DFT results

DFT-r2SCAN predicts that Ga₂NAs in P3m1, no. 156 ((112̄0) plane strained biaxially by +1%) has a lattice constant a of 3.617 Å, a lattice constant c of 12.01 Å, a density of 5.630 g/cm³, a mean distance to the nearest neighbour of 2.118 Å, a shortest distance from N to its first shell of neighbours of 1.948 Å and a longest distance from N to its first shell of neighbours of 2.171 Å. WC predicts that Ru2PtAl3 in P4/mmm has a density of states within about 0.2 eV of the Fermi level of 0.483 states/eV per atom.